First-principles data

- chalcopyrite BeSiAs2 [I-42d]: ensemble Monte Carlo (on r²SCAN's valleys corrected by HSE06) electron drift velocity reduction from E_peak to 2E_peak (T = 600 K) 7 %, electron peak velocity v_peak at 600 K 0.755 10⁷ cm/s, field strength at which the electron drift velocity rises to 90% of its maximum (T = 600 K) 90 kV/cm, electron mobility parallel to the electric field at 600 K (Monte Carlo) 150 cm²/(V s), mean electron energy ⟨E⟩ (F = 100 kV/cm, T = 600 K) 0.160 eV, average electron transit velocity for the first 50 nm traveled in a 100 kV/cm field at 600 K 0.73 10⁷ cm/s
- chalcopyrite CuGaS2 [I-42d]: ensemble Monte Carlo (on r²SCAN's valleys corrected by HSE06) electron drift velocity reduction from E_peak to 2E_peak (T = 600 K) 31 %, electron peak velocity v_peak at 600 K 1.133 10⁷ cm/s, field strength at which the electron drift velocity rises to 90% of its maximum (T = 600 K) 35 kV/cm, electron mobility parallel to the electric field at 600 K (Monte Carlo) 370 cm²/(V s), electron peak-velocity field at 600 K 50 kV/cm, mean electron energy ⟨E⟩ (F = 100 kV/cm, T = 600 K) 0.588 eV
- chalcopyrite BeGeAs2: ensemble Monte Carlo (on r²SCAN's valleys corrected by HSE06) electron drift velocity reduction from E_peak to 2E_peak (T = 600 K) 5 %, electron peak velocity v_peak at 600 K 0.448 10⁷ cm/s, field strength at which the electron drift velocity rises to 90% of its maximum (T = 600 K) 42 kV/cm, electron mobility parallel to the electric field at 600 K (Monte Carlo) 170 cm²/(V s), mean electron energy ⟨E⟩ (F = 100 kV/cm, T = 600 K) 0.250 eV, average electron transit velocity for the first 50 nm traveled in a 100 kV/cm field at 600 K 0.55 10⁷ cm/s